DFT results

- N at the Σ19 (116)[1-10] symmetric tilt grain boundary in bcc W, one solute atom per 0.62 nm²: r2SCAN (remark: not checked against measurements; the host has moments that may be an artifact) segregation energy to the free surface from an interstitial site in bulk tungsten, solute left where cleavage leaves it (negative if bound) -3.08 eV